Calculated properties

With DFT (LDA), we obtain for trigonal LiYbAu2P2 in P-3m1, trigonal a volume of 16.9 Å³/atom. Calculations on monoclinic ordered In0.625Al0.125Ga0.25P0.125As0.875 in Pm, monoclinic (-3% equibiaxial strain in (100)) with GW (G0W0@HSE06) yield a calculated band gap of 0.92 eV. With SevenNet-l3i5 (machine-learned potential), we obtain for MgGa2SnN4 in Pmm2 (-1.2% uniaxial strain along [010]) an energy relative to the unstrained cell of 1.133 meV/atom and a uniaxial stress, positive in tension of -2.334 GPa. With DFT-PBEsol, we obtain for rock salt AlP in Fm-3m, cubic a volume of 16.0 Å³/atom.